First-principles data

| formula | symmetry | case | functional | remark | E_form [eV atom⁻¹] | expt. |
|---|---|---|---|---|---|---|
| CaSn₃Se₄ | Pm3̄m, no. 221 | - | r2SCAN | - | -0.89 | - |
| Y₃NiCu₂Al₃ | P6̄2m, no. 189 | - | r2SCAN | - | -0.54 | - |
| Tl₅BiSe₄ | C2/m, no. 12 | - | HSE06 | - | -0.42 | - |
| HfSc₅Ru₄Ni₂ | I4/mmm, no. 139 | - | PBEsol | - | -0.60 | - |
| BaPdP | P6̄m2, no. 187 | - | HSE06 | doubtful: it includes the strain energy of another functional's geometry | -1.08 | - |
| La₂Rh₂Ga | Cmce, no. 64 | - | PBEsol | - | -0.76 | - |
| InAlSbAs | P3m1, no. 156 | - | N12 | doubtful: it includes the strain energy of another functional's geometry | -0.10 | - |
| Sc₂Co₃Pt | R3̄m, no. 166 | - | LDA | doubtful: it includes the strain energy of another functional's geometry | -0.60 | - |
| LaFe₂C₂ | Fddd, no. 70 | - | r2SCAN | - | -0.10 | - |
| Sn₂Ge₃STe₄ | Cm, no. 8 | - | PET-MAD-S 1.6 (machine-learned potential) | - | -0.14 | - |
| Th₃Pt₄ | R3̄, no. 148 | - | SCAN | doubtful: it includes the strain energy of another functional's geometry | -1.43 | - |
| MgNi5 | Cmmm | - | HSE06 | doubtful: it includes the strain energy of another functional's geometry | -0.09 | - |
| Al₅AsTe₂Se₂ | Immm, no. 71 | - | r2SCAN | - | -0.33 | - |
| AgCd2AlO4 | I-42m | - | r2SCAN | - | -1.63 | - |
| NaScP2O7 | C2 | - | BEEF-vdW | doubtful: it includes the strain energy of another functional's geometry | -2.66 | - |
| HfPd₅In₄ | P4/mmm, no. 123 | - | PBEsol | - | -0.57 | - |
| TaPt2Si3 | Pmc21 | - | HSE06 | doubtful: it includes the strain energy of another functional's geometry | -0.73 | - |
| Mo2N3 | Cm | - | optB88-vdW | doubtful: it includes the strain energy of another functional's geometry | -0.55 | - |
| Mg₃Y₃Au₂Ag | P6̄2m, no. 189 | - | r2SCAN | - | -0.61 | - |
| Hf₂Ta₂Se₂Te₅S | Cm, no. 8 | - | SevenNet-l3i5 (machine-learned potential) | doubtful: it includes the strain energy of another functional's geometry | -0.76 | - |
| LuScCu₂O₂SeS | Imm2, no. 44 | - | r2SCAN | - | -2.11 | - |
| Y₄Ag | I4/mmm, no. 139 | - | SOGGA | doubtful: it includes the strain energy of another functional's geometry | -0.07 | - |
| Ag3Br3Cl2 | Cm | - | PET-OMat-S (machine-learned potential) | - | -0.49 | - |
| HfNbAg | P4/nmm, no. 129 | - | PET-OMat-S (machine-learned potential) | - | -0.09 | - |
| SrCuAs | P6̄m2, no. 187 | - | vdW-DF2 | doubtful: it includes the strain energy of another functional's geometry | -0.79 | - |
| Rb₂TeCl₆ | I4/m, no. 87 | - | r2SCAN | - | -1.48 | Rb2TeCl6 (Fm-3m): formation enthalpy -1237 kJ/mol (single crystal, 298 K) |
| PdNb₂S₆ | C2/m, no. 12 | nanosheet, 1-layer | r2SCAN+D3(BJ) | - | -0.94 | - |
| ordered Rb₀.₄Na₀.₆Br | C2/m, no. 12 | - | r2SCAN+D3(BJ)-ATM | - | -2.01 | - |
| CdHgZnSe₃ | Cm, no. 8 | - | optB86b-vdW | doubtful: it includes the strain energy of another functional's geometry | -0.44 | - |
| In₃GaTeSe₂S | Pm, no. 6 | - | rev-vdW-DF2 | - | -0.47 | - |
| CaPdBN | P4/nmm | - | PET-MAD-S 1.6 (machine-learned potential) | - | -1.06 | - |
| Cu2Sn3 | P63/mmc | - | PET-OMat-S (machine-learned potential) | - | -0.01 | - |